DFT results

* ordered Mg$_{0.5}$Zn$_{0.5}$Rh$_2$O$_4$ [F$\bar{4}$3m]: r²SCAN (remark: doubtful: it includes the strain energy of another functional's geometry) energy of mixing from MgRh2O4 and ZnRh2O4 in the Fd-3m structure -1.319 meV/atom